First-principles data

crystal & space group & system & theory & remark & surface energy γ [J/m^2] \\
\hline
Pb$_2$ZrTiO$_6$ (lead zirconate titanate 50/50) & No. 107 & (211)-oriented surface & r2SCAN & perhaps lowered by a distortion & 0.96 \\
Sr$_3$CrS$_5$(10$\bar{1}$1) surface & No. 193 & - & r2SCAN & perhaps lowered by a distortion & 0.65 \\
YSb$_3$S$_6$(201) surface & No. 11 & - & r²SCAN+rVV10 & - & 0.41 \\
ScAlO$_3$ (scandium orthoaluminate) & No. 148 & (10$\bar{1}$4)-oriented surface & r2SCAN & - & 1.60 \\
Nb5Ge3C & P63/mcm & (0001) surface & r2SCAN & - & 2.15 \\
Ta$_3$Ni$_7$(2$\bar{2}$1) surface & No. 2 & without spin polarization & r²SCAN+rVV10 & - & 3.14 \\
Ti$_3$Pd$_4$(001) surface & No. 139 & - & r2SCAN & - & 1.66 \\
Be(OH)2 & P212121 & (012) surface & r2SCAN & - & 0.75 \\
Ba$_3$Bi$_5$(012) surface & No. 43 & - & r²SCAN+rVV10 & - & 0.51 \\
GaV$_3$O$_9$(111) surface & No. 15 & - & r2SCAN & may be polar & 0.67 \\
Pt$_3$Se$_4$(001) surface & No. 12 & - & r²SCAN+D4 & - & 0.20 \\
CuSi2P3 & Cc & (11-1) surface & r²SCAN+rVV10 & may be polar & 1.19 \\